Within PBEsol, Ti2Fe2Rh2GaAl in P-4m2 is found to have a bulk modulus B0 of 217 GPa.
Sn₄CoPd₂ in #12 ((001)-plane biaxial strain: -1.5%) was studied in r2SCAN, where its V/N equals 19.8 Å3/atom.
AlV₂TiC₂ in #194 was studied in MACE-MPA-0 (machine-learned potential) (remark: without LO-TO splitting), where its highest optical phonon frequency at Γ equals 644 1/cm.
PtZrHfS₆ in #8 was studied in r²SCAN+rVV10 (remark: doubtful), where its electron effective mass m* equals 1.63 m_0.
Pt₅CoFe in #160 was studied in r2SCAN, where its density of electronic states g(E) within roughly 0.2 eV on either side of the Fermi level equals 0.818 states/eV per atom, its spin polarization near EF equals -30.64 % and its largest atomic spin magnetic moment equals 3.210 Bohr magnetons.
Within r2SCAN, InCu₂RhSc₄ in #166 (+1.5% shear deformation between [0001] and [11̄00]) is found to have a calculated bandgap of 0.00 eV.
Within revM06, Ge₂ZrF₈ in #12 is found to have a calculated lowest direct band-gap energy E_dir of 7.669 eV.
Within HSE06, PbNi₂Y in #194 is found to have a calculated bandgap of 0.00 eV.
Within r²SCAN+D3(BJ), Mo₃NbSSe₇ in #6 is found to have a density of electronic states g(E) within roughly 0.4 eV on either side of the Fermi level of 0.324 states/eV per atom.
RhNi₃Nb₄ in #47 was studied in HSE06, where its V/N equals 14.3 Å3/atom.
CeMnCuGe2 in I-4m2 was studied in LDA, where its magnetization M equals 0.70 μB per atom.
Within PBEsol, Pb₃AuRh₄ in #123 is found to have a V/N of 17.4 Å3/atom.
AlAuTi in #194 ((101̄0)-plane biaxial strain: -0.75%) was studied in EAM (force field), where its V/N equals 17.7 Å3/atom.
NiPdPt₂Sc₄ in #166 (at 4 GPa) was studied in r2SCAN, where its volumetric change equals -2.724 %.
Within PET-OMat-S (machine-learned potential), Al₄Ni₃Ru₂W in #99 (uniaxially strained by +2% along [110]) is found to have a V/N of 13.1 Å3/atom.
Within MACE-MPA-0 (machine-learned potential), PdMoTi₂ in #123 is found to have a bulk modulus B0 of 154 GPa.